r2SCAN gives iridium-site nickel (Ni_{Ir}) in LaTa2Ir2 in No. 139 (10% Ni) a DOS within ~0.4 eV of E_F of 0.627 states/eV per atom.
HSE12s predicts that W3CoB3 in Cmcm has a DOS within ~0.4 eV of E_F of 0.303 states/eV per atom.
PBEsol predicts that Ti2TaW2N5 in No. 156 has a DOS within ~0.4 eV of E_F of 0.429 states/eV per atom.
rVV10 gives Ta4MoS3Se7 in No. 160 a DOS within ~0.4 eV of E_F of 0.571 states/eV per atom.
r²SCAN+SOC gives platinum-site palladium (Pd_{Pt}) in Sc3Pt2Au in No. 123 (1 in 8) a DOS within ~0.4 eV of E_F of 0.573 states/eV per atom.
r²SCAN+D3(BJ)-ATM gives the neutral palladium vacancy (V_{Pd}) (next to 4 Cu, 4 Pd and 4 Sn) in Pd4Cu3Sn2 in No. 12 (36-atom cell) a DOS within ~0.4 eV of E_F of 0.334 states/eV per atom.
r2SCAN predicts that Nb2Pt3 in No. 12 has a DOS within ~0.4 eV of E_F of 0.596 states/eV per atom.
HSE06 gives tantalum-site cadmium (Cd_{Ta}) (3-fold site) in Ta3AlC2 MAX phase (1 in 24) a DOS within ~0.4 eV of E_F of 0.178 states/eV per atom.
r²SCAN+SOC predicts that the neutral zirconium vacancy (V_{Zr}) (site 3 of 8) in Zr7As4 in No. 2 (44-atom cell) has a DOS within ~0.4 eV of E_F of 0.629 states/eV per atom.
HSE06 gives TiGaAl in I41/amd a DOS within ~0.4 eV of E_F of 0.328 states/eV per atom.
HSE06+D3(BJ) predicts that FeRhSe2 in P-4m2 has a DOS within ~0.4 eV of E_F of 0.361 states/eV per atom.
WC predicts that ordered Sr0.5Ca0.5N2 in No. 5 has a DOS within ~0.4 eV of E_F of 0.453 states/eV per atom.
optB88-vdW predicts that the neutral tantalum vacancy (V_{Ta}) in TaPt2S3Se3 in No. 156 (36-atom cell) has a DOS within ~0.4 eV of E_F of 0.271 states/eV per atom.
optB88-vdW predicts that a neutral niobium antisite on the rhodium site (Nb_{Rh}) in NbRhSi in No. 62 (24-atom cell) has a DOS within ~0.4 eV of E_F of 0.533 states/eV per atom.
SG4 gives Ti5Te4 in No. 87 a DOS within ~0.4 eV of E_F of 0.808 states/eV per atom.
r2SCAN gives zirconium-site gadolinium (Gd_{Zr}) in AlB2-type ZrB2 (1 in 8) a DOS within ~0.4 eV of E_F of 0.106 states/eV per atom, a spin polarisation of the electronic states near the Fermi level of -4.65 %, a total spin moment per cell of 7.087 μB and a highest spin magnetic moment among all atomic sites of 6.784 μB.